Computed values

HSE06-D3(BJ)//r2SCAN+rVV10 gives the reaction [C6H4N3]* + Hf(NMe2)4 → NMe2* + [C6H4N3]Hf(NMe2)3 (Hf(NMe2)4 = tetrakis(dimethylamido)hafnium) at a full inhibitor layer of benzotriazole (bound by benzotriazole + OH* → C6H4N3* + H2O; 2.1 per nm²) on amorphous SiO2 with 4.1 OH per nm² (1.45 nm² cell) (remark: not checked against measurements; an unconfirmed saddle; one patch of a glass that a learned potential made; the slab has a lower form) a ΔETS (vs. separated reactants) of 0.05 eV and an activation barrier from the adsorbed state of 1.00 eV.